First-principles data

r2SCAN+SOC run on hexagonal Au3LiNa2 (P6_3/mmc, hexagonal), Ag substituting for Na, 1 of 12 replaced finished: density of states within about 0.4 eV of the Fermi level = 0.247 states/eV per atom
SCAN run on orthorhombic MgLi2I4 (Cmmm, orthorhombic), Te substituting for I (5-fold site), 1 of 16 replaced finished: net spin moment of the cell = 1 μB, largest spin moment on one atom = 0.398 μB
HSE03 run on orthorhombic Cu2Ni3Co (Pmn2_1, orthorhombic), (100) slab, 6.2-Å-thick slab finished: theoretical band gap = 0.00 eV
DFT-PBEsol run on monoclinic In3Se2S2 (C2/m, monoclinic), (010) slab, 3.9-Å-thick slab finished: density of states within about 0.2 eV of the Fermi level = 0.634 states/eV per atom
r2SCAN+SOC run on Zr2ZnAl (I4/mmm), (100) surface, 4.3 Å film finished: theoretical band gap = 0.00 eV
DFT-PBEsol run on monoclinic Bi4CuNi2 (P2_1/m, monoclinic), Ag substituting for Cu, 1 of 4 replaced finished: lattice constant a = 3.922 Å, lattice constant b = 12.59 Å, lattice constant c = 6.708 Å, mean distance from the doped site to its 2 nearest neighbours = 2.515 Å, change in volume per atom = 1.292 %
MACE-MPA-0 (machine-learned potential) run on Ca2ZrSnP4 (P2/m) finished: elastic Debye temperature = 359.4 K
N12 run on tetragonal Sn2IrRhBa (I-4m2, tetragonal), Cs substituting for Ba, 1 of 5 replaced (remark: doubtful: it includes the strain energy of another functional's geometry) finished: substitution energy = 2.19 eV
PET-OMat-S (machine-learned potential) run on LiYS2 (R-3m) finished: bulk modulus = 48 GPa
r2SCAN+rVV10 run on Ru3CoRh2Al6 (Cmmm), neutral Al vacancy (14-fold site), 36-atom cell finished: density of states within about 0.4 eV of the Fermi level = 0.564 states/eV per atom
DFT (LDA) run on CoAsS (Pmn21), Se substituting for S, 1 in 8 (remark: doubtful: it includes the strain energy of another functional's geometry) finished: substitution energy = 0.73 eV
DFT (r2SCAN) run on monoclinic MnHf5Sb2 (C2/c, monoclinic), neutral Hf monovacancy (15-fold site), 32 atoms per supercell finished: density of states within about 0.4 eV of the Fermi level = 0.759 states/eV per atom, spin polarisation near the Fermi level = 13.65 %, largest spin moment on one atom = 2.835 μB